{"formula": "Ru2Ca2As2N", "sg": "C2/m, #12", "xc": "DFT-r2SCAN", "optical dielectric constant (real part, 633 nm)": -0.46, "dielectric loss factor ε″ at 633 nm wavelength": 14}
{"formula": "Ca4Bi2Te", "sg": "I-42d", "xc": "r2SCAN shifted to the HSE06 gap with spin–orbit coupling", "long-wavelength index of refraction": 3.20, "electronic dielectric constant": 10.2, "n(589 nm)": 3.80, "zero-frequency electronic birefringence Δn(0)": 0.032, "Δn(589 nm)": 0.036, "photon energy at which the direct absorption coefficient reaches 1 μm⁻¹ [eV]": 1.36}
{"formula": "K2LiN3H6", "sg": "P4_2/m, #84", "xc": "DFT-r2SCAN", "average atomic basin volume of potassium from Bader analysis [Å³]": 20.1, "average atomic basin volume of lithium from Bader analysis [Å³]": 3.4, "average atomic basin volume of nitrogen from Bader analysis [Å³]": 20.0, "average atomic basin volume of hydrogen from Bader analysis [Å³]": 5.5}
{"formula": "SnBa2OF6", "sg": "Cc, #9", "xc": "DFT-r2SCAN", "average net Bader charge per Ba atom [e]": 1.73, "average net Bader charge per Sn atom [e]": 2.72, "average net Bader charge per O atom [e]": -1.30, "average net Bader charge per F atom [e]": -0.82}
{"formula": "Sn2TiBa3O9", "sg": "P-3m1, #164", "xc": "DFT-HSE06", "calculated smallest direct gap [eV]": 4.58, "calculated Eg^SOC [eV]": 4.32, "calculated minimum direct band gap with spin-orbit coupling [eV]": 4.54}
{"formula": "Ta4NiSi", "sg": "P4/mcc", "xc": "DFT-r2SCAN", "small-sphere absorption in water over the 400–700 nm range [μm²/μm³]": 11, "small-sphere absorption in water over the 700–1350 nm range [μm²/μm³]": 3.8}
{"formula": "CuP3O9", "sg": "Cc, #9", "xc": "DFT-r2SCAN", "magnetisation μ0M [T]": 0.15}
{"formula": "Sc6Y2O", "sg": "I4/mmm, #139", "xc": "DFT-r2SCAN", "(ρλ)_max (worst transport axis) [×10⁻¹⁶ Ω m²]": 40.6}